Simulation summary

| formula | symmetry | case | theory | remark | result |
|---|---|---|---|---|---|
| Ge (germanium) | - | Nb substitutional, ground-state configuration in each charge state | HSE06 | - | relaxation volume ΔV_rel of the 0 charge state 9.5 Å3; lowest (most negative or least positive) strain derivative of the formation energy among defect orientations, (001) biaxial tension, q = 0 -69 meV/%; largest (most positive or least negative) strain derivative of the formation energy among defect orientations, (001) biaxial tension, q = 0 -29 meV/%; strain sensitivity of the defect formation energy under [110] uniaxial tensile stress, signed minimum over orientations (q = 0) -34 meV/%; dE_f/dε for uniaxial stress ∥ [110] (ε > 0 in tension, q = 0, max. over orientations) -14 meV/% |
| the reaction HfH(NH2)CpCl* → Hf(NH2)CpCl* + H* on Hf/N-terminated HfN(100) | - | - | rev-vdW-DF2 | - | Hf–H distance in the transition state, breaking bond 3.44 angstrom; magnitude of the imaginary vibrational wavenumber at the saddle point, slab kept rigid 197 cm⁻¹; Q_ads^TS (Bader, net) -0.89 e; ZPE correction to the forward barrier -0.09 eV |
| short-circuited Pt(001)/KNbO3(001)/Pt(001) capacitor with a tetragonal P4mm film | - | 16 cation planes thick, ending in NbO2 below and KO above, fcc Pt strained to fit the film, abrupt single-domain model, polarized toward the top interface, reached by spontaneous reversal from the opposite polarity, at the interface that the polarization points away from | r2SCAN+rVV10 | not checked against measurements | O(film)–Pt(electrode) contacts per unit interface area 12.7 per nm²; min. contact length (film O to electrode Pt) 2.18 angstrom; avg. contact length, film O to electrode Pt 2.18 angstrom; Nb(film)–Pt(electrode) contacts per unit interface area 25.4 per nm²; min. contact length (film Nb to electrode Pt) 2.98 angstrom; avg. contact length, film Nb to electrode Pt 2.98 angstrom |
| iridium interstitial in amorphous La2O3 | - | for q = +2, averaged over cells with only the lowest-energy site of each counted | r²SCAN | a learned potential made the glass | net atomic charge of Ir from Bader analysis 0.79 e; net spin magnetization 1 μB |
| B at the Σ5 (310)[001] symmetric tilt grain boundary in bcc W | - | interstitial, 1.26 solute atoms per nm² | r²SCAN | - | d_min(B-W) 2.28 angstrom; QTAIM (Bader) atomic charge of the B solute -1.19 e; additional expansion perpendicular to the boundary plane vs. the clean boundary 0.04 angstrom |
| amorphous In-Ga-Zn oxide (In:Ga:Zn = 2:1:3) | - | O atom (bonded to 3 In and 1 Zn; 2.82 Å from the defect) at interstitial H (charge -1; as H on metal; nearest metals In at 1.8 Å, Zn at 2.4 Å, Zn at 2.5 Å, In at 2.8 Å and Zn at 3.0 Å) | LAK on r2SCAN geometries | such values missed their lab check; a learned potential made the glass; usually not the lowest form at this charge | nuclear quadrupole coupling constant C_Q of ¹⁷O 1.95 MHz |
| third intermediate in the aqueous cleavage of the Si-O bond of Si(OH)2F-OSi(OH)3 (a cluster model of SiO2) by acid hydrolysis with H3O⁺ | - | 4 further explicit waters, etchant at 1 mol/L, associative path; at this point: adduct | ωB97M-V/SMD//B3LYP-D4 | - | Si-O Wiberg bond order (bond to the leaving group) 0.35; intrinsic atomic orbital (IAO) charge on the Si center 1.94 e; IAO charge q(O) of the leaving atom -0.84 e |
| gas-phase silylation Ir(Me-amd)(CO)2 + SiH4 → Ir(SiH3)(CO)2 + HMe-amd | - | HMe-amd: N,N'-dimethylacetamidine, Me-amd: N,N'-dimethylacetamidinate | ωB97X-D3(BJ) | - | molar reaction entropy ΔrS at T = 298 K and p = 1 bar 50.9 J/(mol K) |
| hexagonal Ta2AlC | P63/mmc | substitutional Ca on the Ta site | PBEsol on r2SCAN geometries | not checked against measurements | solution energy of Ca relative to bulk Ca and bulk Ta 1.98 eV |
| F out-diffusion at the Si/Ti-terminated Ti5Si3(0001) surface | - | adsorbed fluorine at 4.2 atoms per nm² (2 per cell), only the most loosely bound atom below the surface, moving from its most favorable site between 2.15 and 4.3 Å deep to the most favorable one at most 2.15 Å deep | BEEF-vdW on rescaled rev-vdW-DF2 geometries | not checked against measurements | overall activation energy (no ZPE) 2.21 eV |
| hexagonal La2O3 | P-3m1 | Hf on La's site next to a vacancy of La, in its lowest form at each charge | r²SCAN | the supercell may bias an open shell's anisotropy; not checked against measurements | slope of defect formation energy vs. (001) biaxial tensile strain, charge state -3, Fermi level at VBM -180 meV/%; minimum ∂E_form/∂ε over orientations, uniaxial tension along [100] with lateral relaxation, charge state -3, Fermi level at Ev -56 meV/%; upper limit over orientations of the formation energy vs. tensile strain slope, uniaxial stress along [100], charge -3, Fermi energy at the valence band edge -18 meV/% |
| non-crystalline Ga2O3 | - | O atom (bonded to 3 Ga; 3.85 Å from the defect) at an O vacancy holding two H (charge +2; as one H on metal and a hydroxyl; the missing O was bonded to 3 Ga; nearest metals Ga at 1.8 Å, Ga at 1.9 Å, Ga at 2.3 Å, Ga at 3.0 Å and Ga at 3.7 Å) | r²SCAN | such values missed their lab check; a learned potential made the glass | nuclear quadrupole coupling constant C_Q of ¹⁷O 4.84 MHz; EFG tensor asymmetry 0.64 |
| the reactant complex of the gas-phase ligand exchange VCl4 + Zn(C2H5)2 → V(C2H5)Cl3 + Zn(C2H5)Cl | - | doublet | ωB97X-D3(BJ) | - | entropy with respect to the infinitely separated reactants (298 K, 1 bar) -158.6 J/(mol K); net charge of the first reactant fragment from Hirshfeld population analysis 0.12 e; α minus β electron population on the first reactant's atoms 1.00 |
| decomposition of adsorbed CC(CF3)O to adsorbed CF3CO and adsorbed atomic carbon on the Ir(100) surface | - | - | rev-vdW-DF2 | - | breaking C–C bond length in the transition state 2.01 angstrom; magnitude of the imaginary vibrational wavenumber at the saddle point, slab kept rigid 341 cm⁻¹; Q_ads^TS (Bader, net) -0.81 e; ZPE correction to the forward barrier -0.05 eV |
| α-quartz SiO2(0001) with 9.7 geminal silanols per nm², after 6.3 exchanges per nm² of OH for F | - | one impact of a neutral 50 eV Ar atom, incident along the normal, aimed at a point 0.1 Å from the highest Si atom, on a line that passes 1.10 Å from F 0.1 Å above the top and 1.50 Å from O 0.4 Å below the top, slab at 0 K, depths below the host's highest atom, negative above it | r2SCAN molecular dynamics | one trajectory, not a mean | kinetic energy of the substrate at t = 206.9 fs 13.03 eV; kinetic energy of the substrate at t = 288.5 fs 11.43 eV |
| reaction 9 Cu(hfac)(vtms)(g) + 67 [Al(CH3)2Cl]2(g) + 117/2 H2(g) → Cu9Al4(s) + 63 AlH(CH3)2(g) + 67 Al(CH3)Cl2(g) + 9 vtms(g) + 18 C2H2(g) + 18 CO(g) + 66 CH3(g) + 54 HF(g) | - | hfac: hexafluoroacetylacetonate, vtms: vinyltrimethylsilane, SiC5H12 | optB88-vdW//rev-vdW-DF2 | this method missed its lab check, putting depositions too far uphill | ZPE-uncorrected reaction energy (electronic energies only) 279.28 eV; ΔG_rxn (200 °C, each gas at 1 bar) 132.72 eV; ΔG_rxn (300 °C, each gas at 1 bar) 104.94 eV; ΔG_rxn (400 °C, each gas at 1 bar) 77.44 eV |
| β-Si3N4(0001) surface with 6.0 NH2/nm² and 6.0 NH/nm² | - | reaction N-H* + Ti(OEt)4 → N-Ti(OEt)3* + EtOH (first ligand exchange), slab area 1.50 nm² per cell | HSE06-D3(BJ)//r2SCAN+rVV10 | - | calculated initial band gap Eg of the thin slab with its surface states 4.14 eV; highest occupied orbital energy E_HOMO of the unreacted slab (vacuum level at zero) -4.87 eV; lowest unoccupied energy level of the starting slab with respect to vacuum -0.73 eV; calculated transition-state bandgap of the thin slab with surface states included 3.62 eV; calculated E_LUMO − E_HOMO of the thin slab after the step (surface states counted, any volatile product removed) 3.82 eV; highest occupied level of the slab relative to the vacuum level after the reaction and removal of any gaseous product -4.67 eV |
| a-InGaZnO (In:Ga:Zn = 5:1:6) | - | O atom (neighbours Zn at 1.94 Å (which has 4 O), Zn at 1.96 Å (4 O), In at 2.10 Å (6 O); 3.28 Å from the defect) at an O vacancy holding one H (charge 0; as H on metal; the missing O was bonded to 2 In and 2 Zn; nearest metals In at 1.7 Å, In at 2.1 Å, Zn at 2.5 Å, Zn at 2.7 Å and Zn at 2.9 Å) | LAK on r2SCAN geometries | not checked against measurements; a learned potential made the glass; it may ionize in a larger cell; this form is never the stable one in HSE06 | ¹⁷O isotropic hyperfine coupling constant -32.2 MHz; smallest-magnitude principal value of the ¹⁷O hyperfine tensor -24.2 MHz; oxygen-17 principal hyperfine parameter A of intermediate magnitude -24.3 MHz; principal ¹⁷O hyperfine coupling constant of largest magnitude -48.0 MHz |
| a-SiC:H with 42 at.% H (modeled as Si40C44H60) | - | reaction Si-CH3 + H2S → Si-SH + CH4 of one molecule with one Si-CH3 bond, mean value for 3 representative bonds | rev-vdW-DF2 on r2SCAN+rVV10 geometries | barely checked against measurements; the glass is a bond-switching model; probably about 0.2 eV too low, to judge by coupled cluster on molecules | energy of the activated complex relative to the free gas and the bare glass 2.29 eV; reaction barrier measured from the molecule's most stable state beside the bond 1.81 eV |
| wurtzite ZnO alloyed with Cd at 8.33% of the cation sites | - | (0001) film with εxx = εyy = +1% in the film plane, one Zn44Cd4O48 SQS supercell, all dipoles reversed together via the layered hexagonal structure | r2SCAN+rVV10 | this method missed its lab check; real films switch at far lower fields | theoretical intrinsic coercivity from the steepest slope of the polarization-reversal path, forward 23.0 MV/cm; Ec (intrinsic, max. path slope, backward) 22.9 MV/cm |
| zinc-blende carborundum | - | substitutional Fe on the Si site, 3C polytype, charge 0, spin 2, about C3v symmetry, nucleus: C with 3 Si at 1.88 to 1.90 Å and 1 Fe at 1.99 Å, 1.99 Å from the atom with the most spin | PBEsol on HSE06 geometries | may be spin-contaminated | carbon-13 contact hyperfine coupling -4.23 MHz; ¹³C anisotropic hyperfine parameter b (A∥ = a + 2b) -0.85 MHz; Voronoi spin population of the atom 0.012 electrons |
| pristine Mo(110) | - | C atom (bonded to 2 H, C and P) of intact adsorbed BuPO3H2, at a coverage of 0.65/nm² | r2SCAN on r2SCAN+rVV10 geometries | - | net Bader charge of the carbon atom in the ground state -0.67 e |
| incoming H atom adsorbed on Rh(211) with 11.2 H per nm² already on the surface | - | cell cross-section 1.78 nm^2 | RPBE//rev-vdW-DF2 | the same calculation in rev-vdW-DF2 missed its lab check on clean surfaces | ΔE_form, H2(g) reference -0.28 eV |
| amorphous Ga-Zn oxide (Ga:Zn = 1:5) | - | O atom (bonded to 4 Zn; 2.58 Å from the defect) at interstitial H (charge -1; as H on metal; nearest metals Zn at 1.8 Å, Zn at 1.8 Å, Zn at 2.6 Å, Zn at 2.8 Å and Zn at 2.8 Å) | HSE06 on r2SCAN geometries | such values missed their lab check; a learned potential made the glass; usually not the lowest form at this charge | nuclear quadrupole coupling constant C_Q of ¹⁷O -2.25 MHz |
| polar orthorhombic (Pca21) Hf0.5Zr0.5O2 with Lu on 6.25% of the cation sites and compensating vacancies on 1.56% of the O sites | - | (001) film at 0% biaxial strain, one quasi-random Hf15Zr15Lu2O63 cell, lowest unconstrained path found for polarization reversal in 32 formula units | HSE06 on r2SCAN+rVV10 geometries | not checked against measurements; the path passes a structure below both polar states | ferroelectric switching barrier 34.7 meV per formula unit |
| rhombohedral Bi3SbTe6 | R-3m | interstitial C atom, ordered structure, atoms exchanged with the bulk elements | rev-vdW-DF2 with HSE06 band edges | a lower state may be missing; not checked against measurements | formation energy with the Fermi level at midgap 3.99 eV; favored charge state for the Fermi level at the gap center -2 e |
| amorphous Ga-Zn-O with Ga:Zn = 5:1 | - | O atom (bonded to 2 Ga and 1 Zn; 3.79 Å from the defect) at interstitial H (charge -1; as a hydroxyl; nearest metals Ga at 2.4 Å, Ga at 2.5 Å, Zn at 2.8 Å, Ga at 2.9 Å and Ga at 3.0 Å) | HSE06 on r2SCAN geometries | such values missed their lab check; a learned potential made the glass; metals trap two of the electrons; includes a lasting rearrangement of the glass | nuclear quadrupole coupling constant C_Q of ¹⁷O 6.04 MHz |
| a-InGaZnO4 at a low density of 5.24 g/cm³ | - | O atom (neighbours Ga at 1.81 Å (which has 4 O), Zn at 1.90 Å (4 O), Zn at 1.95 Å (4 O)), defect-free, melt-quenched sample 6, broadened by 1 eV, energy scale aligned to the experimental peak of ZnO | LAK with a full core hole on r2SCAN geometries | such values missed their lab check; a learned potential made the glass | photon energy at which the O K-edge absorption cross section first reaches 0.25 Mb 531.89 eV; centre of gravity of the oxygen K-edge X-ray absorption spectrum over 528–548 eV 538.63 eV; energy of the 1st of 3 peaks in the oxygen K-edge X-ray absorption spectrum 535.4 eV; O K-edge photoabsorption peak location (no. 2 of 3) 539.9 eV; O K-edge absorption peak energy (3rd of 3 peaks) 542.0 eV |
| gas-phase proton-transfer reaction RuH2(PF3)4 + HCl → RuHCl(PF3)4 + H2 | - | - | PBE0-D3(BJ)//ωB97X-D3(BJ) | the same calculation in ωB97M-V missed its lab check on transition metals' reaction enthalpies | ΔrH(298 K) -8.0 kJ/mol |
| monoclinic hafnium(IV) oxide | - | Nb–Si defect pair (Nb_{Hf}–Si_{Hf}), charge 0, spin 1/2, about C1 symmetry, nucleus: O with 3 Hf at 2.11 to 2.24 Å and 1 Nb at 2.21 Å, 2.21 Å from the atom with the most spin | HSE06 | - | smallest-magnitude principal value of the ¹⁷O hyperfine tensor 3.48 MHz; oxygen-17 hyperfine interaction tensor eigenvalue with the middle absolute value 5.38 MHz; ¹⁷O principal hyperfine coupling constant (largest in magnitude) -7.44 MHz; A_iso^core(¹⁷O) 1.67 MHz |
| BAs (space group F-43m) doped with Be to 1.1×10²¹ cm⁻³ (3.12% substitution of B) | - | periodically repeated neutral dopants, lattice constants fixed at the undoped r2SCAN values, no SOC | LAK on r2SCAN geometries | not checked against measurements | doping-induced valence band edge shift (aligned at the host cores) 0.142 eV; valence-band-edge spectral weight after doping 96 %; Be share of the VB edge 2.5 %; CBM energy of the doped crystal relative to the pristine CBM, after alignment at the host cores 0.082 eV; spectral weight retained by the conduction band edge 98 %; beryllium character of the conduction band edge 0.8 % |
| Si40O70 model of amorphous SiOₓ with x = 1.75 | - | one triplet O2 molecule, energetically preferred site in one glass model, centered 2.97 Å from the nearest atom of the unperturbed network, closest approach O–O at 3.02 Å | r2SCAN on r2SCAN+rVV10 geometries | not checked against measurements; the glass is a bond-switching model; the search can miss sites where the gas takes an electron or reacts | E_sol (vs. free gas, < 0 if bound) -0.09 eV |